{"formula": "zinc-blende gallium monoarsenide", "sg": "F-43m", "case": "H interstitial paired with a substitutional Si impurity at the Ga site, charge +1, spin 1/2, about C3v symmetry, nucleus: As with 4 Ga at 2.43 to 2.46 Å, 3.66 Å from the atom with the most spin, mean of 3 alike", "xc": "HSE06", "remark": "this charge is never the stable one", "C_Q(⁷⁵As) [MHz]": -7.43, "EFG asymmetry parameter η": 0.22, "net spin within the atom's Voronoi cell [electrons]": 0.021, "PAW-sphere s spin population of the atom [electrons]": 0.002, "p-orbital spin population in the atom's PAW sphere [electrons]": 0.009, "d-orbital spin population in the atom's PAW sphere [electrons]": 0.001}